Simulation summary

DD-PBE0 on HSE06 geometries run on quartz (silicon(IV) oxide) (space group P3_221), Mg at the Si position next to Mg at the Si position, charge -1, spin 1/2, about C1 symmetry, nucleus: O with 1 O at 1.32 Å and 1 Mg at 2.25 Å, part of the defect and with the most spin finished: isotropic ¹⁷O hyperfine coupling a = -71.0 MHz, axial ¹⁷O hyperfine coupling b (A∥ = a + 2b) = -126 MHz, quadrupole coupling eQVzz/h of ¹⁷O = 19.6 MHz, net spin on the atom (in its Voronoi cell) = 0.730 electrons
rev-vdW-DF2//r2SCAN+rVV10 run on MeOH adsorbed on bare 4H-SiC(11-20), coverage 0.93 per nm², reacted: split into CH3O (on Si) and H (on C), 1 O-H bond opened (remark: the same calculation in r2SCAN+rVV10 missed its lab check; other products may be lower) finished: reactive adsorption energy from the gas (negative if exothermic) = -3.29 eV
HSE06-D3(BJ) on r2SCAN+rVV10 geometries run on an antiparallel bilayer of MgBr2 on SnSe2 midway between AbC AcB and AbC BaC stacking, sites lettered from the bottom, anions in capitals, strained to a common lattice (remark: not checked against measurements; sensitive to the layer spacing, which this method didn't relax) finished: energy relative to AbC AcB stacking = 18.09 meV per unit cell
r2SCAN+rVV10 run on (0001) face of beta-Si3N4 bearing 6.0 OH and 6.0 NH species per square nanometre, C atom (bonded to H, 2 C and Mg; one of 10 alike) of intact adsorbed MgCp2, adsorbate coverage of 0.67 per nm² (remark: the surface is metastable, as it has a lower form) finished: bond length C-H = 1.08 Å, bond length C-C = 1.42 Å, bond length C-Mg = 2.40 Å, height above the adsorbate-free surface's top heavy atom = 2.2 Å
LAK on r2SCAN geometries run on amorphous Ga-Zn oxide (Ga:Zn = 1:2), O atom (bonded to 1 Ga and 2 Zn; 3.57 Å from the defect) at interstitial H (charge +1; as a hydroxyl; nearest metals Zn at 2.4 Å, Zn at 2.5 Å, Zn at 2.6 Å, Zn at 3.2 Å and Zn at 3.2 Å) (remark: such values missed their lab check; a learned potential made the glass) finished: quadrupole coupling C_Q of ¹⁷O = -3.28 MHz
DFT (r2SCAN) run on non-crystalline In-Zn oxide of metal composition In:Zn = 1:3, O atom (bonded to 1 In and 3 Zn; 3.80 Å from the defect) at an O vacancy (charge 0; the missing O was bonded to 3 In and 1 Zn; nearest metals In at 1.8 Å, In at 2.0 Å, Zn at 2.5 Å, In at 2.7 Å and In at 3.5 Å) (remark: such values missed their lab check; a learned potential made the glass; it may ionize in a larger cell) finished: quadrupole coupling C_Q of ¹⁷O = 3.72 MHz, field-gradient asymmetry η = 0.79
harmonic transition-state theory on r2SCAN+rVV10//rev-vdW-DF2 run on the reaction NiCp(NO)* → Ni(Cp)* + NO* on Ni-terminated δ-Ni2Si(100) (axes b < a < c) precovered with 3.8 Cl per nm², 1.05 nm² cell (remark: the same calculation in rev-vdW-DF2 missed its lab check on clean surfaces' barriers; the layer rearranges into a higher form than its reference, and a lower one may exist; an adsorbate's ring lies on the surface, and has nearly left its metal; may be too fast, as any rise to the separated fragments isn't counted) finished: log10 of the forward rate constant in s⁻¹ (200 °C) = 7.0, log10 of the forward rate constant in s⁻¹ (300 °C) = 8.2, log10 of the forward rate constant in s⁻¹ (400 °C) = 9.0
one-shot HSE06 on r2SCAN+rVV10 orbitals and geometries run on vacuum-separated Hf0.5Zr0.5O2 (111) slab containing 5 cation planes and constructed from the nonpolar orthorhombic structure (space group Pbcn), indexed using lattice parameters 4.9, 5.7 and 5.2 Å, Hf planes alternating with Zr planes, 2 exchange(s) of type O → 2 F per 48 Å² on each of the two surfaces (remark: not checked against measurements; the bare film is only metastable) finished: energy change from the bare film (per O replaced by 2 F, taking up HF and giving off H2O, negative if favorable) = -2.348 eV, change in ionisation energy from the bare film (from the bulk band edge, mean of both faces) = 1.40 eV
rev-vdW-DF2 run on the reaction Nb(CH3)3Cl2* + Si* → Nb(CH3)3Cl* + SiCl* on Si-terminated NbSi2(10-12) precovered with 13.7 Si per nm², 1.53 nm² cell (remark: this method missed its lab check on clean surfaces' barriers; an adsorbed state may be short-lived; a ligand has nearly left the adsorbed molecule; the surface itself rearranges; the layer has a lower arrangement that the search missed) finished: activation barrier from the separately adsorbed reactants = 0.79 eV
r2SCAN+rVV10//rev-vdW-DF2 run on the reaction H2* → 2 H* on Al-terminated RuAl(100) precovered with 20.5 H per nm², 1.07 nm² cell (remark: the same calculation in rev-vdW-DF2 missed its lab check on clean surfaces' barriers) finished: activation barrier from the adsorbed reactant = 1.63 eV, reverse activation barrier from the separately adsorbed products = 1.12 eV, energy of the transition state relative to the gas-phase reactant = 1.18 eV, energy of the transition state less that on the clean surface, both relative to the gas = 0.38 eV
DFT (r2SCAN) run on amorphous Ga-Zn oxide (Ga:Zn = 1:5), O atom (bonded to 4 Zn; 3.28 Å from the defect) at interstitial H (charge -1; as a hydroxyl; nearest metals Zn at 2.2 Å, Zn at 2.4 Å, Zn at 2.4 Å, Zn at 2.4 Å and Zn at 2.8 Å) (remark: not checked against measurements; a learned potential made the glass; it may ionize in a larger cell; metals trap two of the electrons, and in HSE06 such forms are almost never as stable as charge +1; includes a lasting rearrangement of the glass; without the cell's charged background, about 0.2 eV higher per unit of positive charge; with the core hole its sign may differ) finished: initial-state O 1s binding-energy shift (relative to its element's mean in the defect-free film) = -0.22 eV, initial-state O 1s binding-energy shift (relative to the same atom without the defect) = -0.27 eV
PBEsol on r2SCAN+rVV10 geometries run on anatase-type TiO2 containing 1 oxygen vacancy and 2 Ti-site Ga for every 24 formula units, zero-stress geometry in Pm, lowest-energy atomic arrangement found, directions of the perfect anatase cell, taking a ≤ b (remark: this method missed its lab check) finished: optical permittivity along a = 6.48, optical permittivity along b = 6.26, optical permittivity along c = 5.99
ωB97X-D3(BJ) run on gas-phase abstraction Ti(N(CH3)2)2Cl2 + CH3 → Ti(CH3NCH2)(N(CH3)2)Cl2 + CH4 finished: C-H distance (reacting bond in the first reactant) = 1.11 Å, C-H Mayer bond order (reacting bond in the first reactant) = 0.95, Hirshfeld charge on the Ti in the first reactant = 0.45 e, Hirshfeld charge on the C at the reaction site in the first reactant = -0.05 e
binary-encounter-Bethe (BEB) theory on Hartree-Fock orbitals with an ωB97M-V threshold run on gaseous NHCl2, name: dichloroamine (remark: this method missed its lab check) finished: peak total electron-impact ionization cross section = 8.26 Å²
rev-vdW-DF2 run on the reaction Si2H6* → 2 SiH3* on Ni/Si-terminated NiSi(111) precovered with 1.9 Me-amd per nm², 1.54 nm² cell, Me-amd: N,N'-dimethylacetamidinate (remark: this method missed its lab check on clean surfaces' barriers; the search may have missed a lower arrangement of the layer; the barrier may be far too high, as the top wasn't joined to the reactant; getting through the layer probably has a higher barrier; no saddle, as the path falls straight to the products) finished: energy of the proposed path's top relative to the gas-phase reactant = -0.04 eV
PBEsol on HSE06 geometries run on diamond cubic Si (space group Fd-3m), Au on Si's site next to Se on Si's site, charge +1, spin 1, about C3v symmetry, nucleus: Si with 4 Si at 2.35 to 2.36 Å, 7.71 Å from the atom with the most spin, mean of 6 alike (remark: the ground state is unsure) finished: net spin on the atom (in its Voronoi cell) = 0.017 electrons
DFT (r2SCAN) run on layered hexagonal ZnO alloyed with Be (8.33% of the cation sublattice), flat layers imposed, film constrained in plane to the (0001) net of the wurtzite phase, equibiaxial strain -1%, alloy modeled by one Zn44Be4O48 SQS (remark: not checked against measurements) finished: energy relative to the wurtzite film = 281.6 meV per formula unit
rev-vdW-DF2 run on adsorbate-free Ta(110) surface, ordered monolayer of the thiol C18H38S (R-SH → RS* + ½ H2, R = octadecyl), 4.35 molecules/nm², 1 per cell (remark: this kind of calculation missed its lab check; such changes were mostly too negative) finished: change in work function on coating = -2.43 eV
B2GP-PLYP-D3(BJ)//ωB97X-D3(BJ) run on gas-phase dissociative ionization e⁻ + Pt(CO)3(PMe3) → Pt(CO)2(PMe3) + CO⁺ + 2 e⁻ (remark: not checked against measurements) finished: thermochemical threshold energy at 0 K = 14.91 eV
HSE06 ΔSCF on r2SCAN+rVV10 geometries run on pristine Cu2O (111) facet, surface O atom (bonded to 3 Cu, and to B of the adsorbate; 0.1 Å below the adsorbate-free surface's top heavy atom) beside reacted B2H6 (rearranged), adsorbate coverage of 0.81 per nm² (remark: its lab check passed, but had no case like this; another termination may be more stable; the surface is metastable, as it has a lower form; includes a rearrangement of the slab; other products may be lower) finished: core-level O 1s binding energy (from the vacuum level of the adsorbate-free surface, calibrated to one measured line) = 536.87 eV, core-level O 1s binding-energy shift (relative to the substrate's own line) = 1.20 eV
LAK with a full core hole on r2SCAN geometries run on amorphous InGaZnO_x (In/Ga/Zn molar ratio 1/3/6), O atom (neighbours Zn at 1.95 Å (which has 4 O), In at 2.11 Å (6 O), In at 2.13 Å (5 O)), quenched sample no. 7, free of defects, convolved with a 1 eV broadening function, energies calibrated on the observed peak of ZnO (remark: not checked against measurements; a learned potential made the glass) finished: peak cross-section of the O K-edge absorption (1st of 3 peaks) = 0.70 Mb, peak cross-section of the O K-edge absorption (2nd of 3 peaks) = 0.85 Mb, peak cross-section of the O K-edge absorption (3rd of 3 peaks) = 0.40 Mb
HSE06 ΔSCF on r2SCAN geometries run on low-density a-InGaZnO4 (ρ = 5.24 g/cm³), O atom (of those within 4 Å) whose 1s level changes most at an O vacancy (charge +2) (remark: not checked against measurements; a learned potential made the glass; without the cell's charged background, about 0.2 eV higher per unit of positive charge; some sites aren't minima in HSE06; most sites include a lasting rearrangement of the glass) finished: core-level O 1s binding-energy shift (relative to its element's mean in the defect-free film, mean over the 4 sites where it's bonded to 2 In and 1 Zn) = -0.19 eV
rev-vdW-DF2 run on O at a subsurface interstitial site of Ru(10-11), energetically most favourable site up to 2.15 Å into the slab, at 1.5 O atoms per square nanometre (remark: this method missed its lab check on pure metals) finished: absorption energy (O taken from gaseous H2O minus H2, negative if exothermic) = 2.45 eV, energy relative to O on the surface = 3.13 eV
optB88-vdW//rev-vdW-DF2 run on (CH3)3CNH2(ad) → CH3C(CH2)(CH3)NH2(ad) + H(ad) on EtCp/Ir(111) (EtCp precoverage 1.9 × 10¹⁴ cm⁻²), A = 1.61 nm² (remark: the same calculation in rev-vdW-DF2 missed its lab check on clean surfaces' barriers; any barrier to entering the layer is left out) finished: energy of the transition state relative to the gas-phase reactant = -0.42 eV